Simulation summary

monoclinic CaY$_4$S$_4$ [C2/m, No. 12] by r2SCAN → average partial charge on calcium by Bader partitioning 1.41 e, average partial charge on yttrium by Bader partitioning 1.35 e, average partial charge on sulfur by Bader partitioning -1.71 e
C8H16FeN4Na2O4S2 [P21/c] by r2SCAN+rVV10 → average partial charge on sodium by Bader partitioning 0.90 e, average partial charge on iron by Bader partitioning 0.94 e, average partial charge on carbon by Bader partitioning 0.30 e, average partial charge on oxygen by Bader partitioning -1.32 e, average partial charge on nitrogen by Bader partitioning -1.50 e, average partial charge on hydrogen by Bader partitioning 0.22 e